Computed values

Mn5Ge3 (#193) was studied in DFT-r2SCAN, where its ω_max equals 347 1/cm, its average phonon frequency ⟨ω⟩ equals 185 1/cm, its Debye temperature θ_D from the average phonon frequency equals 354 K, its largest phonon band gap equals 0 1/cm, its vibrational zero-point energy equals 34.4 meV/atom and its specific isochoric heat capacity c_v at T = 298 K equals 0.377 J/g·K.